r2SCAN+rVV10 predicts that monoclinic HfO2, space group P21/c, doped with strontium (6.25% of cation sites) and containing 3.12% compensating oxygen vacancies (clamped to the polar phase's (001) plane at +2% biaxial strain, in its own lowest orientation, one quasi-random Hf30Sr2O62 cell) (remark: not checked against measurements) has a shortest edge of the pseudocubic cell of 5.122 Å, a middle edge of the pseudocubic cell of 5.153 Å and a longest edge of the pseudocubic cell of 5.363 Å.

HSE06 ΔSCF on r2SCAN+rVV10 geometries predicts that an O atom (in C2H3O2; bonded to C, and to In of the surface; one of 2 alike) of reacted acetic acid (split into C2H3O2 (on In) and H (on O)) on (111)-oriented bixbyite In2O3 with a bare surface (coverage 0.56 per nm²) (remark: other products may be lower) has a core-level O 1s binding energy (from the vacuum level of the adsorbate-free surface, calibrated to one measured line) of 537.01 eV and a core-level O 1s binding-energy shift (relative to the substrate's own line) of 2.11 eV.

a mean-field microkinetic model on RPBE//rev-vdW-DF2 (worse than guessing on published processes) predicts that thermal ALD of Al3Ta on Al-terminated Al3Ta(110) from TaCp(CO)4, then AlCl3, then H2 (doses: 10 Pa for 2 s then 100 Pa for 10 s then 100 Pa for 10 s, with 5 s purges) (remark: this model missed its lab check; the model has no sink for the precursor's carbon, so any that stays limits growth; saturation is unsure, as dense layers rebuild the surface; no growth of Al3Ta; that may be false, as this functional puts deposition too far uphill; not yet steady) has a net Al growth per cycle (200 °C) of -0.060 atoms/nm², a net Ta growth per cycle (200 °C) of 0.00 atoms/nm², a net Al growth per cycle (300 °C) of -0.011 atoms/nm² and a net Ta growth per cycle (300 °C) of 0.00 atoms/nm².

RPBE//rev-vdW-DF2 predicts that the reaction Ti(CH3)2Cp2* → Ti(CH3)Cp2* + CH3* on Si-terminated C54-TiSi2(111) (remark: the barrier may be too low, as DFT didn't follow the whole path) has an energy of the transition state relative to the gas-phase reactant of 0.50 eV.